{"formula": "C20H14S2", "sg": "P21/c, #14", "case": "pressure: 4 GPa", "xc": "DD-RSH-CAM", "calculated minimum direct band gap [eV]": 2.012}
{"formula": "CoAu5", "sg": "Cmmm", "xc": "PBEsol", "remark": "not the ground state", "crystallographic density D_x [g/cm3]": 17.98, "mean distance to the closest neighbouring atom [Å]": 2.793, "length of lattice vector a [Å]": 4.002, "unit-cell parameter b [Å]": 12.07, "lattice constant c [Å]": 3.993, "mean bond length between the Au site and its 12 nearest neighbours [Å]": 2.838}
{"formula": "NiAs-type IrSn", "case": "pressure: 6 GPa", "xc": "r2SCAN", "density of states within about 0.2 eV of the Fermi energy [states/eV per atom]": 0.356, "mean carrier speed at the Fermi energy [10⁵ m/s]": 8.519}
{"formula": "Rb3SbF6", "sg": "R3, #146", "case": "(0001) in-plane biaxial strain of -1%", "xc": "PBEsol", "atomic volume [Å^3/atom]": 20.5}
{"formula": "intermetallic TaIr", "sg": "P4/nmm, #129", "xc": "SCAN+rVV10", "ΔE_f [eV/atom]": -0.43}
{"formula": "Ir2BC", "sg": "P-6m2, #187", "xc": "r2SCAN", "density of states within about 0.4 eV of the Fermi energy [states/eV per atom]": 0.414}
{"formula": "intermetallic Eu3Bi2", "sg": "R-3c, #167", "xc": "HSE06", "highest spin magnetic moment among all atomic sites [μB]": 6.732}
{"formula": "yttrium iron boride (YFeB)", "sg": "P4/nmm, #129", "case": "pressure: 8 GPa", "xc": "r2SCAN+SOC", "total magnetic moment per atom [Bohr magnetons per atom]": 0.20}
{"formula": "Sr2Ca2PBiO", "sg": "I4mm, #107", "xc": "PBEsol", "electron effective mass [mₑ]": 0.19}
{"formula": "BaCa3Mg4Sb4H4", "sg": "I4mm", "xc": "PBEsol", "ΔE_f [eV/atom]": -0.67}
{"formula": "strontium rhodium oxide (SrRh2O6)", "sg": "P-31m, #162", "xc": "HISS", "calculated bandgap [eV]": 0.00}
{"formula": "Ir5CoAl4", "sg": "P4/mmm", "case": "+1% biaxial strain in the (001) plane, other dimensions held", "xc": "MACE-MPA-0 (machine-learned potential)", "strain energy [meV per atom]": 4.465, "⟨σ_∥⟩ (tension positive) [GPa]": 5.123}
{"formula": "lead indium oxide (PbIn2O4)", "sg": "Fd-3m, #227", "xc": "BEEF-vdW", "calculated bandgap [eV]": 2.10}
{"formula": "strontium tin telluride (SrSn2Te3)", "sg": "Immm, #71", "xc": "PBEsol", "lowest optical-branch frequency at the BZ center (negative for an imaginary mode) [cm-1]": 20.56}
{"formula": "silver molybdenum bromide (Ag2MoBr6)", "sg": "R-3, #148", "case": "+1% strain along the [11-20] axis, no transverse cell relaxation", "xc": "LDA", "density of states within about 0.2 eV of the Fermi energy [states/eV per atom]": 0.527, "spin polarisation in the vicinity of the Fermi level [%]": 99.82, "highest spin magnetic moment among all atomic sites [μB]": 1.728}
{"formula": "CsHgN3O6", "sg": "R3, #146", "xc": "AM05", "calculated bandgap [eV]": 1.01}
{"formula": "Ta2Nb2MoP5", "sg": "P-6m2", "case": "P-6m2 order with 0% unlike pairs", "xc": "PBEsol", "density of states within about 0.4 eV of the Fermi energy [states/eV per atom]": 0.303, "ΔE relative to the P-6m2 ordered structure (13% unlike pairs) [meV per atom]": -2.748}
{"formula": "barium technetium selenide (Ba2TcSe4)", "sg": "I4/mmm, #139", "case": "(100) in-plane biaxial strain of +2.4%", "xc": "r2SCAN", "density of states within about 0.2 eV of the Fermi energy [states/eV per atom]": 0.556, "strain energy [meV per atom]": 7.356, "⟨σ_∥⟩ (tension positive) [GPa]": 1.768}
{"formula": "yttrium gallium oxide (Y3GaO6)", "sg": "Cmc21, #36", "case": "(001) in-plane biaxial strain of +1%", "xc": "PBEsol", "electron effective mass [mₑ]": 0.45}
{"formula": "intermetallic TaRh3", "sg": "P63/mmc, #194", "xc": "HSE06", "remark": "doubtful: it includes the strain energy of another functional's geometry", "ΔE_f [eV/atom]": -0.76}
{"formula": "C8H7NO2", "sg": "P21, #4", "xc": "LDA", "remark": "doubtful", "directionally averaged hole effective mass (harmonic mean) [mₑ]": 2.353}
{"formula": "GeCl2F3I", "sg": "Cmce", "xc": "HSE06+D3", "remark": "doubtful: it relaxed to a cell whose proportions differ from the given one's by over 8%", "calculated minimum direct band gap [eV]": 3.571, "directionally averaged hole effective mass (harmonic mean) [mₑ]": 1.634}
{"formula": "ordered Rb0.25Li0.75TaO3", "sg": "Im-3, #204", "xc": "PBEsol", "bulk elastic modulus [GPa]": 133}
{"formula": "MoPO5", "sg": "C2/c, #15", "case": "pressure: 8 GPa", "xc": "r2SCAN", "highest spin magnetic moment among all atomic sites [μB]": 0.940}
{"formula": "ordered MnNi2Si0.5Ge0.5", "sg": "P4/mmm, #123", "xc": "PBEsol", "lowest optical-branch frequency at the BZ center (negative for an imaginary mode) [cm-1]": 143.8}
{"formula": "ZrPd2O6", "sg": "P-31m", "xc": "vdW-DF", "remark": "doubtful", "electron effective mass [mₑ]": 0.77}
{"formula": "B5P2Bi2Sb", "sg": "R3m, #160", "case": "under biaxial strain of -3.6% in the (11-20) plane, other dimensions fixed", "xc": "PBEsol", "strain energy [meV per atom]": 40.54, "⟨σ_∥⟩ (tension positive) [GPa]": -12.05}
{"formula": "NiZnC6N6", "sg": "Fm-3m, #225", "xc": "MACE-MPA-0 (machine-learned potential)", "ΔE_f [eV/atom]": 0.37}
{"formula": "yttrium iron iridium silicide (YFeIrSi2)", "sg": "I-4m2, #119", "case": "(001) in-plane biaxial strain of +2%", "xc": "HSE06", "calculated bandgap [eV]": 0.00}
{"formula": "MgLu2SiO6", "sg": "R-3", "xc": "PBEsol", "lowest optical-branch frequency at the BZ center (negative for an imaginary mode) [cm-1]": 88.97, "average high-frequency dielectric constant": 4.181, "static refractive index n(0) averaged over directions": 2.045, "linear birefringence (e-ray index minus o-ray index)": -0.034}
{"formula": "AlB2-type chromium diboride", "case": "under biaxial strain of +3% in the (0001) plane, other dimensions fixed", "xc": "r2SCAN", "remark": "doubtful", "lowest optical-branch frequency at the BZ center (negative for an imaginary mode) [cm-1]": 378.5}
{"formula": "KNaCdSnS4", "sg": "I-4", "xc": "PBEsol", "ΔE_f [eV/atom]": -0.83}